DFT results

Formula	System	Functional	∠O–Mo–O [deg]
gaseous MoCl4(thf)2⁻	quartet, anion of: tetrachlorobis(tetrahydrofuran)molybdenum	ωB97X-D3(BJ)	180